DFT results

Task: estimate the r²SCAN result for an iron substitutional on silicon (FeSi) in 4H-SiC (4H phase, h site of the Si sublattice, +2 charge state, spin moment 2 μ<sub>B</sub>).
Answer: displacement of Fe from the lattice site 0.01 Å

Q: What does r²SCAN give for an iron substitutional on aluminum (FeAl) in zincblende AlP (neutral defect with 5 unpaired electrons)?
A: The displacement of Fe from the lattice site is 0.00 Å.